Computed values

sodium platinum sulfide NaPt2S3 (R-3m) / DFT-PBEsol / formation enthalpy: -0.6 eV per atom
TaNb2ReS8 (P2/m) / r2SCAN+D3(BJ) / formation enthalpy: -1.0 eV per atom
Ru-Rh compound Ru3Rh (R-3m) / DFT-PBE / formation enthalpy: 0.1 eV per atom
magnesium zinc oxide Mg5Zn2O7 (C2/m) / PBE+D3(BJ) (remark: doubtful: the cell isn't fully relaxed) / formation enthalpy: -2.3 eV per atom
W2SeTe3 (P3m1) / DFT-PBEsol (remark: doubtful: it includes the strain energy of another functional's geometry) / formation enthalpy: -0.2 eV per atom
Ru-Co-Ni-Al compound RuCoNiAl (F-43m) / PET-OMat-S (machine-learned potential) / formation enthalpy: -0.2 eV per atom
strontium hafnium tin oxide Sr2HfSnO6 (I4/m) / DFT-PBEsol / formation enthalpy: -2.9 eV per atom
indium gallium scandium nitride In2GaScN4 (I-4) / DFT-PBE (remark: doubtful: it includes the strain energy of another functional's geometry) / formation enthalpy: -0.6 eV per atom
copper gallium aluminum oxide Cu2GaAlO4 (P-3m1) / DFT-r2SCAN / formation enthalpy: -1.9 eV per atom
Zr2N2O (Pnma) / DFT-r2SCAN (remark: doubtful: it includes the strain energy of another functional's geometry) / formation enthalpy: -2.4 eV per atom
SnC7 (P-43m) / PET-OMAD-S+D3(BJ) (machine-learned potential) / formation enthalpy: 1.3 eV per atom
fluorite IrO2 (Fm-3m) / DFT-PBE / formation enthalpy: -0.4 eV per atom [experimental value: IrO2 (tetragonal, P42/mnm): formation enthalpy -242 kJ/mol, or -0.836 eV/atom]